Q: What does r2SCAN give for Ca3Al2Ge3O12 (space group Ia-3d) (at 300 K)?
A: The κph is 11 W/mK, the polycrystalline lattice thermal conductivity (100 nm grain size) is 5.6 W/mK and the lattice component of thermal diffusivity is 3.9 mm²/s.

Q: What does r2SCAN give for Cs2B12Cl12 (space group R-3, #148) (at 300 K)?
A: The κ_lat (a axis) is 0.20 W/mK, the lattice thermal conductivity along the b axis is 0.20 W/mK and the κph ∥ c is 0.14 W/mK.

Q: What does r2SCAN+U give for CsFeMo2O8 (space group P-3, #147) (at 300 K)?
A: The κph is 1.4 W/mK, the phonon thermal conductivity of the isotopically pure crystal is 1.4 W/mK, the polycrystalline lattice thermal conductivity (100 nm grain size) is 1.3 W/mK, the lattice component of thermal diffusivity is 0.81 mm²/s and the anharmonic phonon line width in % of frequency (heat-capacity-weighted average) is 4.3.

Task: estimate the r2SCAN result for EuB2O4 (space group Pbcn) (at 300 K).
Answer: κ_lat (a axis) 3.0 W/mK, lattice thermal conductivity along the b axis 11 W/mK and κph ∥ c 2.3 W/mK